DFT results

| crystal | system | method | remark | result |
|---|---|---|---|---|
| O(2×1)/Mo(110) with threefold-hollow adsorption at θ_O = 0.5 | surface Mo atom (bonded to O and 10 Mo, and to S of the adsorbate; 1.1 Å below the adsorbate-free surface's top heavy atom) beside intact adsorbed MeSH, coverage 0.89 per nm² | r²SCAN on r²SCAN+rVV10 geometries | at best metastable, as a reacted form is lower | Bader charge of Mo (ground state) 0.46 e; Bader charge of Mo (with the core hole, counting its charge) 0.02 e |
| GaN(0001) with 0.75 ML OH and 0.25 ML H2O together capping every top Ga atom | Mo atom (in ClMoO2; bonded to 2 O and Cl, and to 3 O of the surface) of the adsorbed product of the step O-H* + MoO2Cl2 → O-MoO2Cl* + HCl, coverage 0.95 per nm² | r²SCAN on r²SCAN+rVV10 geometries | the slab has an unscreened polarization field; the surface is metastable, as it has a lower form; the product may have lower forms; less sure, as electrons probably drifted into a level that the hole pulls down | Bader charge of Mo (with the core hole, counting its charge) 2.38 e; adsorbate's gain of Bader electrons with the core hole (which overstates the charge transfer) 0.49 |
| hydroxylated α-cristobalite SiO2(101) (single silanols, 4.9 OH/nm²) | Mo atom (in CHCl3MoO2; bonded to 2 O and 3 Cl, and to O of the surface) of the adsorbed product of the step O-MoCl4* + HCOOH → O-MoCl3(O2CH)* + HCl (earlier: MoCl5 binds at O-H and loses Cl as HCl), coverage 0.61 per nm² | r²SCAN on r²SCAN+rVV10 geometries | the product may have lower forms; less sure, as electrons probably drifted into a level that the hole pulls down | Bader charge of Mo (with the core hole, counting its charge) 2.00 e; local spin moment of Mo (with the core hole) 0.73 μB; adsorbate's gain of Bader electrons with the core hole (which overstates the charge transfer) 0.39 |
| interstitially incorporated Mo in amorphous GeO2 | charge 0, mean over cells | DFT-r2SCAN | a learned potential made the glass | Bader charge of Mo (at the start of migration) 2.30 e; net spin moment (at the start of migration) 2 μB; distance from Mo to its nearest atom (at the start of migration) 1.90 Å; strain energy of the glass (at the start of migration) 11.84 eV |
| interstitially incorporated Mo in amorphous La2O3 | charge +3, mean over cells' lowest sites | DFT-r2SCAN | a learned potential made the glass | Bader charge of Mo 1.86 e; net spin moment 3 μB |
| excess Mo atom dissolved in P-doped SiO2 glass with P:Si of 1:8 | charge 0, mean over cells | DFT-r2SCAN | the glass is a bond-switching model; a saddle is unconfirmed | Bader charge of Mo (at the transition state of migration) 1.41 e; net spin moment (at the transition state of migration) 0 μB; distance from Mo to its nearest atom (at the transition state of migration) 1.67 Å; strain energy of the glass (at the transition state of migration) 11.79 eV |
| one Mo atom on free-standing monolayer 1H-MoSe2 with a vacancy of one Mo and all its six Se neighbours | where it lands | r²SCAN+rVV10 | - | Bader charge of Mo 0.70 e; Hirshfeld moment of Mo 0.00 μB; net spin moment 0 μB; shortest Mo-Se distance 2.56 Å; shortest Mo-Mo distance 2.94 Å |
| Mo interstitial in a-SiBCN with 8% H | charge +4, mean over cells' lowest sites | DFT-r2SCAN | the glass is a bond-switching model; the guest binds to a flaw of the glass in some cells | Bader charge of Mo 1.72 e; net spin moment 1.3 μB |